We ran r²SCAN+rVV10 on the reaction SiCl3* + H* → SiCl2* + HCl(g) (elimination from an adsorbed fragment; the group's Cl leaves with the other site's H, and its Si atom bonds to that site) at neighbouring atoms of two dimers in one row (Ge-SiCl3 and Ge-H) on otherwise hydrogen-covered silicon (001)-(2×1) surface (A = 2.36 nm² per surface cell) and found that its zero-point correction to the activation barrier is -0.12 eV and its ΔZPE of reaction (to separated products) is -0.06 eV.

When the reaction SnH4(g) → SnH3* + H* (dissociative adsorption) at the two atoms of one dimer (bare Si and bare Si) on (2×1)-reconstructed Si(001) slab with the remaining surface sites capped by Cl atoms (in-plane supercell area of 2.36 nm²) is calculated with r²SCAN+rVV10, the zero-point vibrational energy (ZPVE) correction to the barrier from the adsorbed state is 0.00 eV, the zero-point correction to ETS − E(separated reactants) is 0.04 eV, the zero-point correction to the adsorption energy of the unreacted molecule is 0.04 eV and the zero-point correction to the reaction energy (from the separated reactants to the product) is 0.08 eV.

We ran r²SCAN+rVV10 on the reaction O-SiH3* + H2O + H2O → O-SiH2(OH)* + H2 + H2O (co-reactant's ligand exchange; following O-H* + SiH3(NiPr2) → O-SiH3* + HNiPr2; the grafted Si is bonded to one O of the surface) on α-cristobalite SiO2(101) with 4.9 single Si-OH groups per nm² (A = 1.63 nm² per surface cell) and found that its ZPE contribution to the surface reaction barrier Ea, referenced to the adsorbed reactant is -0.07 eV, its zero-point vibrational contribution to the energy of the activated complex, relative to the separated reactants is 0.17 eV, its zero-point correction to the co-adsorption energy of both molecules before reaction is 0.23 eV and its zero-point vibrational energy (ZPVE) correction to the reaction energy between separated reactants and separated products is -0.11 eV.

We ran r²SCAN+rVV10 on the reaction SiH3* + H* → SiH2* + H2(g) (elimination from an adsorbed fragment; the group's H leaves with the other site's H) at two bonded surface atoms (Ge-SiH3 and Ge-H) on otherwise hydrogen-terminated Ge(110) surface (A = 1.36 nm² per surface cell) and found that its zero-point correction to the activation barrier is -0.09 eV.

When the reaction Mg(C5H5)2(g) → MgC5H5* + C5H5* (dissociative adsorption; MgC5H5 goes to the Ga atom and C5H5 to the N atom) at two bonded surface atoms (bare Ga and bare N) on GaN(11-20) clean surface (A = 1.14 nm² per surface cell) is calculated with r²SCAN+rVV10 (remark: crowded by its periodic images; the saddle covers only a later part of the step; the saddle covers only part of the step), the zero-point contribution to the forward activation energy, from the start of the path is 0.00 eV and the zero-point vibrational contribution to the energy of the activated complex, relative to the separated reactants is -0.01 eV.